Simulation summary

* ceria (CeO2): GGA-PBEsol (remark: doubtful) mean electron effective mass 3.15 m_e
* GaBPSb (space group P3m1), +1% biaxial strain in the (0001) plane: GLLB-SC (remark: doubtful) mean electron effective mass 0.36 m_e
* rock-salt PbSe (space group Fm-3m), +3.6% uniaxial strain along [001], other dimensions held: GGA-PBEsol (remark: doubtful: the gap is so narrow that the bands may be inverted) mean electron effective mass 0.11 m_e; vs measured: unstrained PbSe (Fm-3m): electron mass 0.07 m_e (300 K)
* magnesium sulfide (space group P6_3mc): GGA-PBEsol mean electron effective mass 0.25 m_e
* K4Mg4Sb3P (space group I4mm): GGA-PBEsol mean electron effective mass 0.17 m_e
* sodium indate (space group R-3m), +0.5% uniaxial strain along [0001]: LDA mean electron effective mass 0.28 m_e
* CaZnSbF (space group P4/nmm): GGA-PBEsol (remark: doubtful: the gap is so narrow that the bands may be inverted) mean electron effective mass 0.18 m_e
* calcium cyanamide (space group R-3m): TPSS mean electron effective mass 0.62 m_e